Relaxed structures from a DFT study of interstitial Zn at the Sb core of the 30° Shockley partial in AlSb (F-43m)

They can include metastable forms and reference structures, such as a clean host or a free molecule. Learned potentials proposed many of the starting structures, and made any amorphous part.

The defect in the dipole's cell (Al288Sb288Zn, charge -2), relaxed in r2SCAN:
577
Lattice="23.3494 -21.4254 1.0394 22.1577 21.4254 -0.9375 0 0 17.4789" pbc="T T T"
Sb 13.612 10.241 -0.406
Al 16.153 11.123 -0.265
Al 31.303 11.169 -0.314
Sb 18.728 6.677 -0.216
Sb 26.315 6.676 -0.176
Al 21.257 7.562 -0.177
Al 28.829 7.569 -0.231
Sb 21.234 10.238 -0.189
Sb 28.8 10.242 -0.231
Al 23.76 11.13 -0.179
Sb 16.184 13.806 -0.234
Al 18.723 14.693 -0.153
Al 26.293 14.705 -0.163
Al 26.387 4.003 -0.119
Sb 23.77 13.805 -0.138
Sb 18.789 17.369 -0.059
Sb 26.332 17.379 -0.081
Al 24.019 0.437 0.033
Al 21.328 18.278 -0.029
Sb 14.061 -0.482 0.123
Al 16.529 0.442 0.072
Al 14.123 -3.159 0.298
Al 29.271 -3.118 0.251
Sb 34.465 -3.911 0.415
Al 34.446 -6.617 0.52
Al 11.675 -6.76 0.563
Sb 11.66 -4.115 0.6
Sb 9.145 -7.601 0.668
Al 6.693 -3.131 0.8
Al 37.026 -3.068 0.913
Sb 6.812 -0.45 0.941
Al 4.339 0.465 1.053
Sb 44.867 -0.466 1.174
Al 42.379 0.446 1.239
Sb 4.614 3.137 1.319
Sb 37.19 -0.408 1.372
Al 7.183 4.007 1.393
Sb 7.238 6.692 1.483
Al 37.577 4.077 1.626
Sb 37.622 6.737 1.669
Al 9.792 7.543 1.682
Sb 12.406 3.029 1.792
Sb 35.069 3.26 1.815
Al 32.587 7.629 1.813
Sb 32.571 10.287 1.844
Al 12.344 11.166 1.754
Al 14.933 3.964 1.94
Sb 14.901 6.655 1.86
Sb 30.095 6.684 1.945
Sb 17.428 10.235 1.932
Al 30.158 4.008 2.008
Sb 22.53 6.674 2.015
Al 17.435 7.553 1.954
Al 25.05 7.564 2.009
Sb 25.021 10.237 2.002
Al 19.962 11.124 1.993
Al 27.539 11.132 1.963
Sb 19.982 13.802 2.034
Sb 27.54 13.802 2.006
Sb 32.741 -0.453 2.121
Sb 20.081 3.112 2.06
Sb 27.653 3.11 2.07
Al 22.598 4 2.077
Al 22.512 14.699 2.056
Sb 22.566 17.375 2.146
Al 25.094 18.289 2.127
Sb 25.308 -0.458 2.22
Al 12.617 0.36 2.23
Al 20.267 0.443 2.224
Al 27.816 0.437 2.182
Sb 17.78 -0.458 2.269
Sb 20.393 -18.3 2.401
Al 22.915 -17.393 2.363
Sb 22.99 -14.716 2.444
Al 22.993 -6.689 2.449
Sb 22.934 -4.016 2.375
Al 17.88 -3.131 2.398
Al 25.453 -3.129 2.379
Al 17.974 -13.807 2.512
Al 25.519 -13.823 2.453
Sb 17.98 -11.138 2.54
Sb 25.547 -11.145 2.482
Al 28.08 -10.26 2.527
Al 20.497 -10.25 2.488
Sb 20.476 -7.578 2.471
Sb 28.074 -7.581 2.498
Al 15.431 -6.707 2.549
Sb 15.386 -4.041 2.485
Sb 30.566 -4.012 2.478
Al 33.092 -3.078 2.531
Al 30.607 -6.69 2.577
Al 35.053 0.721 2.622
Sb 33.166 -11.181 2.678
Al 12.943 -10.286 2.679
Sb 12.935 -7.633 2.722
Sb 35.717 -7.559 2.738
Al 10.421 -3.125 2.802
Al 7.895 -6.715 2.873
Sb 7.92 -4.059 2.946
Al 38.266 -6.705 2.98
Sb 38.324 -4.026 3.073
Al 8.147 0.43 3.12
Al 40.887 -3.149 3.175
Sb 3.075 -0.452 3.222
Al 0.585 0.454 3.288
Sb 41.139 -0.478 3.407
Sb 10.511 -0.584 3.46
Al 38.646 0.395 3.513
Sb 8.46 3.091 3.57
Sb 38.798 3.096 3.76
Al 11.051 3.891 3.909
Sb 11.065 6.605 3.891
Al 36.367 7.618 3.872
Al 33.867 4.184 4.011
Sb 33.828 6.823 4.005
Al 13.598 7.537 4.017
Sb 13.611 10.238 3.964
Al 28.832 7.573 4.135
Sb 28.8 10.242 4.137
Al 16.149 11.128 4.105
Al 31.311 11.15 4.052
Sb 16.175 13.814 4.14
Sb 16.262 3.093 4.159
Sb 31.426 3.109 4.179
Al 18.782 3.995 4.223
Al 26.384 4 4.249
Sb 18.726 6.672 4.152
Sb 26.319 6.674 4.192
Al 21.253 7.559 4.193
Sb 21.233 10.235 4.179
Al 23.758 11.129 4.189
Sb 23.77 13.804 4.229
Al 18.716 14.695 4.222
Al 26.292 14.707 4.203
Al 31.522 0.413 4.331
Sb 23.874 3.108 4.272
Sb 18.775 17.372 4.324
Sb 26.338 17.38 4.284
Al 21.314 18.28 4.345
Sb 14.021 -0.481 4.418
Sb 21.54 -0.454 4.417
Sb 29.024 -0.46 4.411
Al 16.494 0.425 4.435
Al 24.04 0.437 4.396
Sb 24.159 -18.292 4.539
Al 21.659 -3.126 4.55
Al 19.141 -17.403 4.604
Al 26.702 -17.392 4.551
Sb 26.781 -14.712 4.636
Al 21.732 -13.825 4.638
Sb 24.262 -7.581 4.643
Sb 19.152 -4.02 4.586
Sb 26.733 -4.023 4.587
Al 29.258 -3.123 4.629
Sb 19.213 -14.723 4.68
Al 29.325 -13.83 4.703
Sb 21.753 -11.148 4.669
Sb 29.359 -11.144 4.724
Al 16.721 -10.252 4.736
Al 24.277 -10.257 4.664
Sb 16.7 -7.586 4.726
Al 19.209 -6.69 4.657
Al 26.789 -6.697 4.669
Al 14.103 -3.144 4.662
Sb 14.213 -11.154 4.843
Al 31.901 -10.258 4.84
Sb 31.917 -7.56 4.786
Sb 34.483 -3.91 4.781
Al 11.675 -6.755 4.928
Al 34.452 -6.617 4.887
Sb 11.642 -4.116 4.933
Sb 9.149 -7.616 5.032
Al 6.699 -3.119 5.151
Al 35.111 0.72 5.237
Al 37.065 -3.103 5.263
Sb 6.817 -0.439 5.276
Al 4.348 0.463 5.415
Sb 44.82 -0.462 5.561
Al 42.323 0.444 5.642
Sb 37.42 -0.477 5.724
Sb 4.615 3.135 5.687
Al 7.186 4.001 5.75
Sb 7.239 6.687 5.853
Al 37.603 4.08 5.963
Sb 37.629 6.74 6.034
Al 9.795 7.535 6.045
Sb 12.389 3.007 6.141
Sb 35.112 3.235 6.139
Al 12.343 11.164 6.123
Sb 14.895 6.642 6.226
Al 32.58 7.636 6.218
Sb 32.569 10.291 6.23
Al 14.918 3.947 6.3
Al 30.148 4.012 6.345
Sb 30.089 6.686 6.314
Al 17.428 7.545 6.32
Sb 17.425 10.228 6.298
Al 27.537 11.127 6.332
Sb 20.08 3.111 6.427
Sb 27.645 3.109 6.44
Al 22.597 3.998 6.447
Sb 22.53 6.672 6.383
Al 25.05 7.561 6.376
Sb 25.019 10.234 6.37
Al 19.959 11.118 6.361
Sb 19.982 13.795 6.4
Sb 27.535 13.796 6.372
Al 22.511 14.695 6.421
Sb 32.958 -0.392 6.475
Al 12.541 0.321 6.506
Sb 22.567 17.37 6.51
Al 25.092 18.285 6.485
Sb 17.782 -0.46 6.623
Sb 25.279 -0.462 6.608
Al 20.269 0.441 6.587
Al 27.774 0.436 6.581
Al 22.905 -17.394 6.735
Sb 22.929 -4.018 6.749
Sb 20.379 -18.3 6.775
Sb 22.987 -14.716 6.815
Al 25.517 -13.82 6.822
Sb 20.473 -7.577 6.844
Al 22.99 -6.691 6.822
Sb 15.382 -4.039 6.842
Sb 30.591 -3.99 6.843
Al 17.877 -3.132 6.763
Al 25.446 -3.131 6.753
Al 17.979 -13.804 6.879
Sb 17.981 -11.135 6.913
Sb 25.549 -11.141 6.851
Al 28.083 -10.253 6.898
Al 20.497 -10.249 6.86
Sb 28.083 -7.572 6.867
Al 15.431 -6.705 6.916
Al 30.62 -6.674 6.945
Al 33.122 -3.043 6.889
Sb 33.166 -11.188 7.047
Al 12.947 -10.301 7.046
Sb 12.944 -7.654 7.074
Sb 35.712 -7.56 7.111
Al 10.413 -3.153 7.137
Al 7.888 -6.721 7.229
Sb 7.908 -4.065 7.304
Al 38.259 -6.703 7.361
Sb 38.306 -4.02 7.471
Al 8.12 0.415 7.473
Al 40.866 -3.138 7.557
Sb 3.068 -0.456 7.571
Al 0.59 0.456 7.641
Sb 10.479 -0.619 7.833
Sb 41.051 -0.46 7.824
Sb 8.456 3.077 7.934
Al 38.548 0.472 7.969
Sb 38.78 3.147 8.145
Al 36.368 7.604 8.243
Al 11.048 3.879 8.258
Sb 11.066 6.595 8.259
Sb 13.61 10.235 8.331
Al 33.865 4.06 8.354
Sb 33.853 6.729 8.364
Al 13.598 7.534 8.381
Al 31.299 11.161 8.421
Sb 16.26 3.089 8.521
Sb 31.389 3.135 8.538
Sb 18.724 6.671 8.52
Al 28.827 7.564 8.507
Sb 21.231 10.234 8.549
Sb 28.796 10.235 8.506
Al 16.151 11.12 8.473
Sb 16.182 13.804 8.505
Al 31.606 0.472 8.619
Sb 23.873 3.107 8.644
Al 18.779 3.994 8.588
Al 26.385 4.001 8.621
Sb 26.312 6.673 8.563
Al 21.252 7.558 8.561
Al 23.757 11.127 8.558
Sb 23.765 13.802 8.599
Al 18.722 14.691 8.587
Al 26.287 14.702 8.568
Sb 14.014 -0.484 8.726
Sb 29.099 -0.451 8.747
Sb 18.787 17.368 8.682
Sb 26.327 17.376 8.651
Al 21.326 18.277 8.711
Sb 21.514 -0.456 8.797
Al 16.491 0.418 8.783
Al 24.015 0.435 8.779
Sb 24.161 -18.291 8.905
Al 26.702 -17.388 8.912
Al 21.65 -3.127 8.922
Al 19.141 -17.396 8.981
Sb 26.781 -14.71 9.004
Al 21.732 -13.823 9.01
Sb 21.755 -11.146 9.04
Al 24.279 -10.255 9.034
Sb 24.267 -7.578 9.012
Al 19.202 -6.691 9.03
Al 26.795 -6.691 9.037
Sb 19.142 -4.02 8.958
Sb 26.743 -4.015 8.954
Al 14.113 -3.142 9.024
Al 29.271 -3.118 8.991
Sb 19.212 -14.718 9.052
Al 29.326 -13.832 9.068
Sb 29.359 -11.146 9.093
Al 16.714 -10.256 9.108
Sb 16.691 -7.587 9.099
Sb 14.204 -11.16 9.221
Al 31.902 -10.262 9.208
Sb 31.913 -7.563 9.157
Sb 11.669 -4.173 9.241
Sb 34.466 -3.912 9.155
Al 11.683 -6.802 9.275
Al 34.446 -6.617 9.26
Sb 9.141 -7.612 9.395
Al 6.684 -3.126 9.507
Sb 6.751 -0.437 9.623
Al 37.027 -3.069 9.653
Al 4.291 0.47 9.778
Sb 44.864 -0.467 9.922
Al 42.377 0.445 9.984
Sb 37.192 -0.408 10.113
Sb 4.608 3.137 10.055
Al 7.183 3.999 10.106
Sb 7.238 6.685 10.223
Al 37.578 4.078 10.369
Sb 37.621 6.738 10.415
Al 9.795 7.529 10.412
Sb 12.413 3.048 10.516
Al 12.344 11.162 10.491
Sb 35.069 3.261 10.556
Sb 14.902 6.66 10.594
Al 32.586 7.629 10.552
Sb 32.57 10.287 10.581
Al 14.945 3.973 10.666
Al 30.158 4.008 10.747
Sb 30.094 6.684 10.684
Al 17.437 7.553 10.691
Al 25.046 7.558 10.748
Sb 17.428 10.235 10.671
Sb 25.015 10.231 10.74
Al 19.962 11.124 10.732
Al 27.533 11.12 10.7
Sb 27.525 13.788 10.739
Sb 20.074 3.11 10.795
Sb 27.653 3.11 10.81
Al 22.593 3.996 10.815
Sb 22.526 6.67 10.753
Sb 19.982 13.802 10.773
Al 22.512 14.698 10.794
Sb 32.743 -0.453 10.861
Al 12.764 0.403 10.897
Al 27.815 0.437 10.923
Sb 22.567 17.374 10.886
Al 25.096 18.285 10.859
Sb 17.74 -0.457 11.003
Sb 25.308 -0.458 10.962
Al 20.239 0.44 10.966
Sb 20.392 -18.3 11.142
Al 22.913 -17.393 11.103
Sb 22.933 -4.016 11.116
Al 17.872 -3.128 11.138
Al 25.452 -3.129 11.12
Sb 22.989 -14.716 11.185
Al 25.518 -13.823 11.192
Sb 25.547 -11.145 11.222
Al 20.496 -10.25 11.229
Sb 20.475 -7.578 11.212
Sb 28.074 -7.581 11.238
Al 22.993 -6.689 11.19
Sb 15.373 -4.031 11.214
Sb 30.567 -4.012 11.217
Al 17.974 -13.806 11.253
Sb 17.98 -11.137 11.282
Al 28.08 -10.26 11.267
Al 15.425 -6.7 11.289
Al 30.607 -6.69 11.317
Al 33.092 -3.078 11.271
Sb 33.167 -11.192 11.417
Al 12.941 -10.285 11.424
Al 10.408 -3.308 11.43
Sb 10.401 -0.658 11.443
Al 35.055 0.721 11.361
Sb 12.929 -7.629 11.462
Sb 35.717 -7.563 11.477
Al 7.879 -6.745 11.597
Al 38.266 -6.707 11.719
Sb 7.88 -4.089 11.665
Sb 38.324 -4.027 11.813
Al 8.034 0.468 11.798
Al 40.887 -3.15 11.916
Sb 3.077 -0.455 11.968
Al 0.586 0.453 12.036
Sb 41.14 -0.48 12.152
Al 38.646 0.394 12.255
Sb 8.469 3.093 12.302
Sb 38.799 3.094 12.5
Al 11.068 3.885 12.644
Sb 11.068 6.599 12.634
Al 36.365 7.625 12.616
Sb 33.828 6.826 12.745
Sb 13.611 10.238 12.702
Al 33.867 4.187 12.751
Al 13.603 7.537 12.755
Al 16.15 11.128 12.844
Al 31.311 11.147 12.79
Sb 16.259 3.103 12.897
Sb 31.426 3.111 12.919
Sb 18.725 6.673 12.892
Sb 26.318 6.674 12.931
Al 21.253 7.559 12.932
Al 28.832 7.573 12.874
Sb 21.233 10.235 12.919
Sb 28.799 10.243 12.876
Al 23.759 11.128 12.929
Sb 16.176 13.814 12.879
Al 26.294 14.702 12.941
Sb 23.872 3.108 13.011
Al 18.786 3.996 12.962
Al 26.383 3.999 12.988
Sb 23.771 13.804 12.969
Al 18.718 14.694 12.962
Sb 26.338 17.378 13.022
Sb 29.026 -0.459 13.15
Al 24.032 0.437 13.134
Al 31.524 0.414 13.07
Sb 18.778 17.372 13.064
Al 21.318 18.279 13.086
Sb 13.965 -0.468 13.192
Sb 21.528 -0.454 13.153
Al 16.47 0.438 13.177
Sb 24.161 -18.293 13.279
Al 19.141 -17.404 13.344
Al 26.702 -17.39 13.287
Sb 19.147 -4.018 13.324
Sb 26.735 -4.023 13.326
Al 21.656 -3.125 13.289
Sb 19.214 -14.724 13.42
Sb 26.78 -14.712 13.377
Al 21.733 -13.826 13.378
Al 29.324 -13.831 13.439
Sb 21.754 -11.149 13.409
Al 24.277 -10.257 13.404
Sb 24.263 -7.582 13.382
Al 19.207 -6.689 13.397
Al 26.79 -6.696 13.408
Al 14.112 -3.144 13.399
Al 29.259 -3.122 13.368
Sb 29.359 -11.145 13.463
Al 16.719 -10.249 13.476
Sb 16.696 -7.582 13.464
Sb 31.918 -7.563 13.524
Sb 34.482 -3.912 13.52
Sb 14.209 -11.144 13.591
Al 31.903 -10.261 13.577
Al 34.452 -6.619 13.626
Al 11.66 -6.751 13.662
Sb 11.63 -4.084 13.66
Sb 9.138 -7.615 13.768
Al 6.704 -3.142 13.89
Al 37.064 -3.104 14.002
Zn 10.589 -0.726 13.982
Sb 6.861 -0.454 14.026
Al 35.11 0.72 13.977
Al 4.368 0.462 14.149
Sb 44.827 -0.463 14.309
Al 42.327 0.443 14.385
Sb 4.622 3.134 14.424
Sb 37.418 -0.478 14.464
Al 7.188 4.005 14.487
Sb 7.241 6.689 14.589
Al 37.603 4.08 14.702
Sb 37.63 6.74 14.772
Al 9.796 7.537 14.786
Sb 12.409 3.055 14.917
Sb 35.112 3.236 14.879
Al 12.344 11.164 14.863
Sb 14.902 6.662 14.97
Al 32.581 7.641 14.958
Sb 17.429 10.235 15.039
Sb 32.568 10.298 14.971
Al 14.95 3.975 15.051
Al 30.148 4.014 15.085
Sb 22.53 6.673 15.123
Sb 30.09 6.69 15.054
Al 17.438 7.554 15.062
Al 25.051 7.562 15.116
Sb 25.02 10.235 15.11
Al 19.963 11.122 15.101
Al 27.539 11.128 15.073
Sb 19.987 13.799 15.14
Sb 27.535 13.799 15.115
Sb 32.958 -0.393 15.215
Sb 20.08 3.112 15.167
Sb 27.646 3.111 15.179
Al 22.599 3.999 15.186
Al 22.516 14.697 15.163
Al 25.103 18.286 15.231
Sb 25.28 -0.461 15.342
Al 20.258 0.442 15.323
Al 27.775 0.438 15.318
Sb 22.575 17.373 15.25
Sb 17.761 -0.457 15.362
Al 12.762 0.434 15.437
Sb 20.382 -18.301 15.515
Al 22.907 -17.395 15.475
Sb 22.93 -4.018 15.486
Al 17.877 -3.13 15.503
Al 25.447 -3.131 15.491
Sb 22.988 -14.717 15.555
Al 17.979 -13.804 15.617
Al 25.518 -13.821 15.563
Sb 17.982 -11.136 15.65
Sb 25.549 -11.142 15.591
Al 28.083 -10.253 15.636
Al 20.498 -10.249 15.598
Sb 20.474 -7.578 15.581
Sb 28.084 -7.572 15.606
Al 22.992 -6.691 15.56
Sb 15.378 -4.035 15.583
Sb 30.591 -3.99 15.582
Al 33.123 -3.043 15.628
Al 15.429 -6.704 15.655
Al 30.62 -6.675 15.683
Sb 33.167 -11.187 15.786
Al 12.939 -10.274 15.789
Sb 12.927 -7.616 15.825
Sb 35.713 -7.56 15.85
Al 10.416 -3.23 15.933
Al 7.891 -6.732 15.977
Al 38.26 -6.703 16.101
Sb 7.896 -4.07 16.057
Sb 38.306 -4.021 16.21
Al 40.867 -3.139 16.296
Sb 3.106 -0.455 16.318
Al 8.081 0.464 16.261
Al 0.615 0.454 16.381
Sb 10.498 -0.606 16.555
Sb 41.049 -0.461 16.562
Al 38.546 0.472 16.707
Sb 8.465 3.108 16.682
Sb 38.781 3.146 16.882
Al 11.062 3.907 17.043
Sb 11.065 6.615 17.007
Al 36.367 7.607 16.978
Al 33.864 4.061 17.093
Sb 33.853 6.731 17.103
Al 13.602 7.541 17.13
Sb 16.269 3.104 17.273
Sb 31.389 3.136 17.277
Al 18.791 4.001 17.334
Al 31.605 0.473 17.358
Sb 23.876 3.109 17.383
Sb 21.519 -0.455 17.526
Sb 29.099 -0.451 17.484
Sb 24.167 -18.292 17.644
Al 19.142 -17.396 17.72
Al 26.707 -17.392 17.657
Sb 26.783 -14.713 17.743
Al 21.732 -13.823 17.749
Sb 19.145 -4.021 17.694
Sb 26.743 -4.015 17.692
Al 21.653 -3.127 17.658
Sb 19.213 -14.718 17.791
Al 29.326 -13.831 17.809
Sb 21.756 -11.146 17.778
Sb 29.359 -11.145 17.831
Al 16.715 -10.257 17.844
Al 24.28 -10.254 17.773
Sb 16.693 -7.589 17.833
Sb 24.268 -7.578 17.75
Al 19.203 -6.693 17.765
Al 26.795 -6.691 17.776
Al 31.901 -10.259 17.946
Sb 31.913 -7.562 17.895
Sb 14.203 -11.156 17.953
